## wurtzite-type AlN with scandium on 41.7% of the cation sites, segregated to every second (0001) plane, free of stress, Al28Sc20N48 per cell, coherent 180° polarization switching through the hexagonal layered form
GGA-PBEsol results
remark: not checked against measurements
ΔE_sw (switching barrier): 50.6 meV per formula unit
end-point energy difference of the switching path (final minus initial) at fixed dopant arrangement: 0.0 meV per formula unit

## wurtzite aluminum nitride (space group P63mc), B-for-Al substitution paired with an O-for-N substitution, charge +1, Cs symmetry, local vibrational mode: the 2nd highest of 2
r²SCAN results
remark: may lie within the host's longitudinal optical band
harmonic vibrational frequency shift on substituting ¹⁰B for the defect's ¹¹B: 27.5 cm^-1

## amorphous Ga-Zn oxide (Ga:Zn = 1:2), Ga atom (with a share of the trapped electrons; neighbours O at 1.89, 1.91 and 1.96 Å; nearest metal Zn at 2.38 Å; 5.68 Å from the defect) at interstitial H (charge -1; as a hydroxyl; nearest metals Zn at 2.4 Å, Ga at 2.5 Å, Zn at 2.5 Å, Zn at 2.5 Å and Ga at 3.0 Å)
HSE06 ΔSCF on r²SCAN geometries results
remark: not checked against measurements; a learned potential made the glass; metals trap two of the electrons, and in HSE06 such forms are almost never as stable as charge +1; without the cell's charged background, about 0.2 eV higher per unit of positive charge
Ga 2p chemical shift in binding energy, referenced to the average of all Ga sites in the defect-free film: -1.06 eV

## AlScCu2 (space group Fm-3m)
TASK results
remark: not checked against measurements
spin-summed Fermi surface area: 24.6 Å⁻²
v_F (Fermi-surface average): 7.18 ×10⁵ m/s
N(E_F): 0.342 states/(eV atom)

## zinc-blende ZnSe, P-for-Se substitution, under the most favourable growth conditions for the dopant, Δμ_P = -0.4 eV and Δμ_Se = -1.5 eV relative to the elemental phases
r²SCAN with HSE06 band edges results
remark: not checked against measurements
formation energy (charge 0, Fermi level at VBM): 1.10 eV
formation energy (charge -1, Fermi level at VBM): 1.64 eV
ΔH_f (E_F = E_VBM + E_g/2): 0.43 eV

## rock-salt-structured MgO with Mg-site Be substitution (2 in 16 f.u.), (001)-oriented film epitaxially constrained to the NbN lattice, one special quasirandom structure, space group P1
LDA results
remark: not checked against measurements
total-energy difference (strained minus stress-free cell): 71.5 meV per formula unit
mean in-plane stress (positive for tension): 10.3 GPa
biaxial strain (positive = tensile): 5.32 %

## silicon carbodiimide nitride (Si2CN4) (space group Aea2), B-for-Si substitution
HSE06 results
remark: the host's gap may be too narrow; not checked against measurements
acceptor ionization energy (0/-1): 1.28 eV
(0/-1) thermodynamic transition level below the conduction band edge: 4.53 eV

## hexagonal La2O3 (space group P-3m1), Gd on La's site
DD-RSH-CAM results
remark: a further charge may be stable
lowest stable defect charge state: -1 e

## Li/Ga co-substituted wurtzite ZnO with cation-site fractions of 4.17% Li and 4.17% Ga, stress-free, single Zn44Li2Ga2O48 special quasirandom structure, collective polarization reversal through the hexagonal-BN-like intermediate
r²SCAN+rVV10 results
average relative displacement of anions and cations on polarization reversal: 1.243 Å
average effective charge carried by an anion during switching: -2.00 e

## IGZO (InGaZnO4) (space group P2/m), Mg-for-Zn substitution paired with a Zn-on-Ga antisite defect, Ga and Zn ordered in rows, charge 0, spin 1/2, about C1 symmetry, nucleus: Ga with 5 O at 1.88 to 2.00 Å, 1.94 Å from the atom with the most spin
PBEsol on HSE06 geometries results
nuclear quadrupole coupling constant (NQCC) of gallium-69: 16.3 MHz
net spin within the atom's Voronoi cell: -0.006 electrons

## hydroxylated monoclinic ZrO2 (-111) facet with 4.5 μ-OH groups per nm², surface Zr atom (bonded to 8 O; 1.9 Å below the adsorbate-free surface's top heavy atom) beside reacted SiH2Cl2 (split into SiH2 (on O) and 2 × Cl (on Zr)), surface concentration Γ = 0.75 nm⁻²
HSE06 ΔSCF on r²SCAN+rVV10 geometries results
remark: its lab check passed, but had no case like this; its calibration, in a metal, may not carry over; other products may be lower; less sure for a transition metal in a compound
zirconium 3d5/2 ionisation energy referred to the adsorbate-free surface's vacuum level after calibration against a single measured line: 186.20 eV

## MoHCl2⁺ formation from gas-phase MoH2Cl2 (e⁻ + MoH2Cl2 → MoHCl2⁺ + H + 2e⁻)
PBE0-D3(BJ)//ωB97X-D3(BJ) results
remark: not checked against measurements
thermochemical threshold at 0 K: 11.18 eV

## clean tungsten (110) surface, reaction Mo(PhEt)2 → C16H19Mo* + H* (by C-H scission; Mo(PhEt)2 = bis(ethylbenzene)molybdenum) at a full inhibitor layer of bis(dimethylamino)dimethylsilane (bound by SiMe2(NMe2)2 → SiC4H12N* + C2H6N*; 1.3 per nm²), surface cell area 1.48 nm²
optB88-vdW//r²SCAN+rVV10 results
remark: not checked against measurements; the inhibitors move aside, over an unknown barrier
activation energy from the adsorbed state: 1.51 eV

## S_Al substitutional defect at the Σ7 (321)[-111] symmetric tilt GB in RuAl (CsCl type), one solute per 1.00 nm² of boundary area
RPBE results
remark: not checked against measurements
minimum segregation energy over all sites, relative to a substitutional site in bulk RuAl (negative if bound): -0.92 eV

## gaseous AlMe2(OiPr), name: isopropoxodimethylaluminium (DMAI)
ωB97X-D3(BJ) results
centre-to-ligand Al–C distance: 1.944 Å
Al-O internuclear distance: 1.702 Å
carbon–aluminum–carbon angle: 125 °
minimum C-Al-O angle: 117 °
largest C–Al–O bond angle: 118 °

## Zr2Al3 (space group Fdd2), r2SCAN structure, axes c < a < b
LAK results
v_F (Fermi-surface average): 4.25 ×10⁵ m/s

## gas-phase dissociation acnac⁺ (rearranged) → CH3C(O)CHC(CH3)N⁺ (rearranged) + CH3, parent molecule: the neutral radical of the 4-methylamino-3-penten-2-onato ligand
ωB97M-V//ωB97X-D3(BJ) results
remark: not checked against measurements
ΔE_diss(0 K): 2.72 eV

## Mo(111) slab with adsorbed atomic Al
RPBE//rev-vdW-DF2 results
remark: the same calculation in rev-vdW-DF2 missed its lab check
E_f vs. bulk Al: -1.26 eV

## lone Cu adatom on otherwise adsorbate-free α-Al2O3(0001)
HSE06+D3(BJ)//r²SCAN+rVV10 results
remark: the same calculation in r2SCAN+rVV10 missed its lab check on metal adatoms
E_ads (vs. isolated atom, negative = bound): -1.068 eV

## m-ZrO2 (space group P21/c) with substitutional Ga at 3.12% of cation sites and F at 1.56% of anion sites, zero pressure, one Zr31GaO63F SQS
r²SCAN+rVV10 results
mass per unit volume: 5.813 g cm⁻³
effective phonon frequency of the polar modes: 349 cm^-1

## amorphous InZnO_x (In/Zn = 1/3), Zn atom (bonded to 3 O; to 4 O without the defect; 2.52 Å from the defect) at an O vacancy (charge +2; the missing O was bonded to 4 Zn; nearest metals Zn at 2.4 Å, Zn at 2.5 Å, Zn at 2.6 Å, Zn at 2.6 Å and Zn at 3.3 Å)
r²SCAN results
remark: not checked against measurements; a learned potential made the glass; includes a lasting rearrangement of the glass; without the cell's charged background, about 0.2 eV higher per unit of positive charge; with the core hole its sign may differ
initial-state Zn 1s binding energy relative to the average for zinc in the defect-free film: 0.53 eV
initial-state Zn 1s core-level binding energy shift relative to the same atom in the defect-free structure: 0.67 eV

## MoF6 on clean Pt(111), 0.94 intact molecules per nm²
r²SCAN+rVV10 results
remark: this method missed its lab check
adsorption energy, negative when adsorption is favourable: -0.64 eV

## reaction in water in which H2O2 oxidizes the Si–C bond of Si(OH)3-CH3 (a molecular model of an organosilicate low-k material), 3 extra explicit H2O, [etchant] = 1 M, multistep oxidation pathway
ωB97M-V/SMD//B3LYP-D4 results
remark: this method missed its lab check; probably too high, as this functional overestimates saddles with a long O-O bond
gas-phase electronic term ΔE‡_gas of the Gibbs energy of activation at 25 °C: 53.1 kJ/mol
implicit solvation contribution to the free energy barrier at 25 °C: 60.6 kJ/mol
ZPE correction to the activation free energy at 25 °C: 6.8 kJ/mol
ΔH_therm contribution to ΔG‡(25 °C): -3.2 kJ/mol
−TΔ‡S (25 °C): 57.1 kJ/mol

## rearranged configuration of clean monoclinic HfO2(001) after HCl adsorption at 5.7 molecules/nm², 1.05 nm² supercell
HSE06//r²SCAN+rVV10 results
remark: a rebuilt layer, which a real surface needn't reach
vacuum level shift relative to the unmodified surface, referenced to the electrostatic potential deep in the slab: 0.03 eV

## SiF/Mo5Si3(110) adlayer system with Si termination, supercell area of 1.01 nm²
RPBE//rev-vdW-DF2 results
remark: not checked against measurements
adlayer formation energy per adsorbate at 1.0 nm⁻², from HF(g), SiH4(g) and H2(g): -1.20 eV
adlayer formation energy per adsorbate at 4.0 nm⁻², from HF(g), SiH4(g) and H2(g): -1.14 eV
adlayer formation energy per adsorbate at 8.0 nm⁻², from HF(g), SiH4(g) and H2(g): -1.03 eV
adlayer formation energy per adsorbate at 9.9 nm⁻², from HF(g), SiH4(g) and H2(g): -0.90 eV
adlayer formation energy per adsorbate at 11.9 nm⁻², from HF(g), SiH4(g) and H2(g): -0.66 eV

## low-k organosilicate glass (SiCOH) with a 2:3 CH3:Si ratio (Si27C18O45H54 supercell), one HF molecule, site of lowest insertion energy in one supercell, nearest atom of the unperturbed glass 2.61 Å from its center, tightest contact H–O 1.69 Å
r²SCAN on r²SCAN+rVV10 geometries results
remark: not checked against measurements; the glass is a bond-switching model
solution energy E_sol (gas-phase reference, negative = bound): -0.42 eV

## fragmentation of adsorbed Ta(CH2)(CH3)2Cl2 into Ta(CH3)2Cl2 and CH2 adspecies on Si-terminated TaSi2(10-12)
harmonic transition-state theory on r²SCAN+rVV10//rev-vdW-DF2 results
remark: the same calculation in rev-vdW-DF2 missed its lab check on barriers; the barrier may be far too high, as the path may not begin at the reactant's lowest pose
log10(k_f/s⁻¹) at 200 °C: 0.1
log10(k_f/s⁻¹) at 300 °C: 2.3
log10(k_f/s⁻¹) at 400 °C: 3.8

## amorphous 1:3:2 indium-gallium-zinc oxide, O atom (bonded to 1 In, 1 Ga and 2 Zn; 3.75 Å from the defect) at interstitial H (charge +1; as a hydroxyl; nearest metals Ga at 2.4 Å, Zn at 2.5 Å, Zn at 2.8 Å, Zn at 2.9 Å and Zn at 2.9 Å)
r²SCAN results
remark: such values missed their lab check; a learned potential made the glass
NQCC C_Q for ¹⁷O: 2.83 MHz
η_Q: 0.41

## an isolated pair of neutral Ca and Pt atoms, lowest electronic state found, the interaction energy over the bare nuclei's repulsion
scalar-relativistic r²SCAN results
remark: not checked against measurements
Coulomb screening function at an internuclear distance of 0.3 Å: 0.119
Coulomb screening function at an internuclear distance of 0.35 Å: 0.0929
Coulomb screening function at an internuclear distance of 0.4 Å: 0.0731
Coulomb screening function at an internuclear distance of 0.45 Å: 0.0579
Coulomb screening function at an internuclear distance of 0.5 Å: 0.0465
Coulomb screening function at an internuclear distance of 0.6 Å: 0.0311

## an As dangling bond (backed by three Ga) near the interface of HfO2 on GaAs(110), 1.3 Å into the GaAs from interface 1, the upper (110) face of GaAs against HfO2, total charge 0, reaction: As• + H2 → As-H + H
HSE06 results
remark: one path at one site in one model; the released atom ends up bonded, not free; an end point may not be fully relaxed; not checked against measurements
energy of the transition state relative to the neutral passivated site alone and a free H atom: -0.60 eV
energy of the final state relative to the neutral passivated site alone and a free H atom: -0.70 eV

## GeH4 on hydroxylated bixbyite Y2O3(111) with 3.1 bridging OH per nm², 0.52 intact molecules per nm²
ωB97M-V//r²SCAN+rVV10 results
remark: not checked against measurements
adsorption energy, negative when adsorption is favourable: -0.43 eV

## aluminum (Al) (space group Fm-3m), isolated [110] nanowire with a diameter of 1.47 nm, made, 30-atom repeat unit, axial transport at 300 K
PBEsol on rescaled r²SCAN geometries results
remark: not checked against measurements
ballistic-limit conductance (chemical potential shift Δμ = -0.2 eV): 34.3 G₀
ballistic-limit conductance (chemical potential shift Δμ = -0.1 eV): 26.2 G₀
ballistic-limit conductance (chemical potential shift Δμ = +0.1 eV): 23.6 G₀
ballistic-limit conductance (chemical potential shift Δμ = +0.2 eV): 26.0 G₀